gas-phase dissociation Hf(GeH3)(NMe2)3⁺ → Hf(GeH3)(NMe2)2 + NMe2⁺ (rearranged) by ωB97M-V//ωB97X-D3(BJ) (remark: not checked against measurements) -> fragmentation energy at 0 K 2.55 eV
single silver adatom at a close-packed step of Pt(100) by PBEsol (remark: the same calculation in r2SCAN+rVV10 missed its lab check on metal adatoms) -> adatom adsorption energy at the lower step edge, referenced to the isolated atom (negative if bound) -3.506 eV
zinc selenide, N<sub>Se</sub>–Al<sub>Zn</sub> complex, in the q = 0 charge state by r2SCAN -> average Bader charge of 3 Zn atoms 2.5 Å from the defect center 0.92 e, average Bader charge of 3 Se atoms 3.0 Å from the defect center -1.04 e, average Bader charge of 6 Se atoms 4.1 Å from the defect center -0.82 e, average Bader charge of 2 Se atoms 4.8 Å from the defect center -0.82 e, average Bader charge of 2 Zn atoms 5.1 Å from the defect center 0.82 e
aqueous conversion of [Cu(H2P2O7)(H2O)2]⁻ (distorted T-shaped, singlet, ligand bound by 1 phosphoryl O, protonated at phosphoryl O ×2) to [Cu(H2P2O7)(H2O)3]⁻ (tetrahedral, singlet, ligand bound by 1 phosphoryl O, protonated at phosphoryl O ×2), balanced by liquid water; ligand, in any protonation state: pyrophosphate by LC-ωPBE-D3(BJ)/SMD//B3LYP-D4 with no outer waters (remark: not checked against measurements) -> standard Gibbs energy change (ΔG°, 25 °C) 14.5 kJ/mol